First-principles data

LiS2 (lithium sulfide) (No. 14) by HSE06 => lowest optical phonon at the zone centre (negative if imaginary) -128.4 cm⁻¹
GaNbO4 (gallium niobium oxide) (No. 82), +1% uniaxial strain along [110] by r2SCAN => lowest optical phonon at the zone centre (negative if imaginary) 14.25 cm⁻¹, mean electronic relative permittivity 2.351, long-wavelength refractive index (mean over directions) 1.533
AgGaCl3Br (No. 1) by PBEsol => lowest optical phonon at the zone centre (negative if imaginary) 25.87 cm⁻¹, mean electronic relative permittivity 3.138, long-wavelength refractive index (mean over directions) 1.772
intermetallic Gd2MnFe2 (No. 71), at 5 GPa by PET-OMat-S (machine-learned potential) => lowest optical phonon at the zone centre (negative if imaginary) 93.91 cm⁻¹
PbSnSSe (R-3m) by r2SCAN => lowest optical phonon at the zone centre (negative if imaginary) -45.52 cm⁻¹
La6Sb3Se2S (No. 12) by CHGNet 0.3.0 (machine-learned potential) => lowest optical phonon at the zone centre (negative if imaginary) 30.03 cm⁻¹
intermetallic MgYZnGa (No. 216), on the lattice of MgYAuGa by r2SCAN => lowest optical phonon at the zone centre (negative if imaginary) 119.5 cm⁻¹, electron-phonon coupling constant λ 0.296, electrons' mean free path at 300 K 12.71 nm
In4N3As (No. 25) by r2SCAN => lowest optical phonon at the zone centre (negative if imaginary) 63.13 cm⁻¹
ε-Au3In, +1.5% biaxial strain in the (001) plane by r2SCAN => lowest optical phonon at the zone centre (negative if imaginary) 42.07 cm⁻¹
CuAlBr4 (I-4) by r2SCAN => lowest optical phonon at the zone centre (negative if imaginary) 45.41 cm⁻¹, mean electronic relative permittivity 3.306, long-wavelength refractive index (mean over directions) 1.818, birefringence (extraordinary less ordinary index) 0.044
TiNbSiGe (No. 25) by PBEsol => lowest optical phonon at the zone centre (negative if imaginary) 32.04 cm⁻¹
intermetallic Pd7Ag (No. 225) by EAM (force field) => lowest optical phonon at the zone centre (negative if imaginary) 81.17 cm⁻¹